HgAl2Te4 (P-42m)
functional: r²SCAN
lowest q = 0 optical phonon frequency ν_opt (minus sign if imaginary): 40.32 cm^-1
Tr(κL)/3 at room temperature: 2.508 W/(m·K)
κL perpendicular to c at room temperature: 2.864 W/(m·K)
phonon thermal conductivity along the c-axis at room temperature: 1.796 W/(m·K)
mean phonon thermal conductivity κph at room temperature, excluding phonon-isotope scattering: 2.544 W/(m·K)

Pt₄S₅Se₃ (Pm, monoclinic)
functional: r²SCAN+D3(BJ)
lowest q = 0 optical phonon frequency ν_opt (minus sign if imaginary): 32.16 cm^-1